Computed values

Calculations on monoclinic Mn₅O₁₂V₄ (C2/c, no. 15) with r2SCAN+U (remark: without LO-TO splitting) yield a highest zone-center phonon of 667 cm-1. With DD-r2SCANH with spin-orbit coupling, we obtain for tetragonal BeCdGe₂P₄ (I4̄, no. 82) a computed band gap of 1.69 eV. With r²SCAN, we obtain for W2C (Pbcn) a volume of 12.4 Å³/atom. With r2SCAN+rVV10, we obtain for monoclinic Be₅Se₂Te₃ (C2, no. 5) a formation energy of -0.63 eV/atom. With r²SCAN, we obtain for cubic Laves phase Co₂Y(331) surface (Fd3̄m, no. 227) a work function of 3.17 eV. With r²SCAN, we obtain for Li2CeN2 (P-3m1) a magnetic moment of 0.00 μB/atom. With PBEsol, we obtain for orthorhombic CoRuSc (Imma, no. 74) a density of 7.88 g/cm³, an energy above competing phases of 23 meV/atom and a states at Fermi level of 0.86 per eV per atom. With HSE06, we obtain for TmSc(BO3)2 (R-3) a volume of 10.7 Å³/atom. Calculations on rhombohedral CoIrO₆Sr₃ (R3̄c, no. 167) with r²SCAN yield a bulk modulus of 122 GPa. With r²SCAN, we obtain for orthorhombic CrF₇MgNa₂ (Imma, no. 74) (remark: the magnetic order is undecided) a magnetic moment of 0.27 μB/atom. Calculations on cubic HfOS (P2₁3, no. 198) with r²SCAN yield an electronic permittivity of 6.52, a lowest optical vibration at Γ of 108 cm⁻¹ and a highest vibration at Γ, with the longitudinal shift of 633 cm⁻¹. Calculations on tetragonal Ag₂GeHgSe₄ (I4̄2m, no. 121) with r2SCAN+rVV10 yield a volume of 26.1 Å³/atom.